HfSn3O8 [P-4m2], -1.5% uniaxial strain along [001]
functional: SevenNet-l3i5+D3(BJ) (machine-learned potential)
volume: 14 Å³/atom